Computed values

According to transition-state theory on optB88-vdW//r²SCAN+rVV10 (no better than guessing on published processes), the initial uptake of triethylaluminium after the inhibitor (dimethylamino)trimethylsilane (100 Pa; a full layer wherever it stays) on clean Ru(0001) vs. amorphous SiO2 with 4.1 OH/nm² (gas-phase precursor at a pressure of 10 Pa) (remark: r2SCAN+rVV10 missed its lab check on sticking probabilities; first steps on ideal surfaces, not a film's selectivity; one patch of a glass that a learned potential made; the slab has a lower form; this approach missed its lab check on selectivity; uptake on Ru(0001) is rough; uptake on SiO2 may be too high) has a log10 of the Ru(0001)/SiO2 uptake rate ratio at 150 °C of 12.6.